The reaction O-Ge(OMe)3* + Te(SiMe3)2 → O-Ge(OMe)2(Te(SiMe3))* + SiMe3(OMe) (ligand swap with a co-reactant; following O-H* + Ge(OMe)4 → O-Ge(OMe)3* + MeOH; the grafted Ge is bonded to one O of the surface) on α-cristobalite SiO₂(101) at a hydroxyl coverage of 4.9 nm⁻² (one OH per silanol Si) (calculated in a cell of 1.63 square nanometers) was studied in HSE06-D3(BJ)//r2SCAN+rVV10, where its slab ε_LUMO referenced to the vacuum level (after the step, any evolved gas removed) equals -1.63 eV.
The etch step *Sn + *OH + HF(g) + HF(g) → *Sn-F + HF(g) + H2O(g) (HF turning OH into H2O, with a second HF as the proton's relay) on hydroxylated rutile SnO2(110), with 4.7 terminal OH and 4.7 bridging OH per nm² (1.29 nm² cell) was studied in HSE06-D3(BJ)//r2SCAN+rVV10 (remark: sensitive to the slab's thickness), where its position of the slab's lowest empty electronic level after the step and loss of any gaseous product (vacuum level set to zero) equals -5.25 eV.